First-principles data

[r²SCAN on HSE06 geometries] m-zirconia, Al at the Zr position, charge 0, spin 1/2, about C1 symmetry, nucleus: O with 3 Zr at 2.05 to 2.20 Å, 2.77 Å from the atom with the most spin (remark: a lower, rearranged state exists): ∫(ρ↑ − ρ↓) dV over the atom's Voronoi cell = 0.051 electrons
[r²SCAN on HSE06 geometries] InGaZnO4 (IGZO) (P2/m), Hg at the Ga position, Ga and Zn ordered in rows, charge 0, spin 1/2, about Cs symmetry, nucleus: Hg with 5 O at 2.09 to 2.21 Å, part of the defect, 2.18 Å from the atom with the most spin (remark: the isotropic part lacks core polarization): isotropic ¹⁹⁹Hg hyperfine coupling a = -1358 MHz, axial ¹⁹⁹Hg hyperfine coupling b (A∥ = a + 2b) = 121 MHz
[rev-vdW-DF2 on r²SCAN+rVV10 geometries] organosilicate glass (SiCOH) with CH3/Si = 2/3 (Si27C18O45H54 model), one CH4 molecule, at one cell's bottleneck, centred 1.4 Å from the nearest atom of the undisturbed glass, closest contact H to H 2.01 Å (remark: not checked against measurements; the glass is a bond-switching model; what the saddle joins is unconfirmed; the barrier is only a lower bound for its path; one of the path's saddles is unconfirmed, so the barrier may be too low; a lower path may be missing): overall permeation barrier along the optimal minimum-energy path (MEP) through the glass, referenced to the isolated gas species = 0.53 eV, activation energy for diffusion, from the most stable site to the top of the easiest path through the glass = 0.77 eV
[B2GP-PLYP-D3(BJ)//ωB97X-D3(BJ)] gas-phase dissociation BH2(NEt2) → BH2 + NEt2 (remark: not checked against measurements): dissociation energy at 0 K = 5.54 eV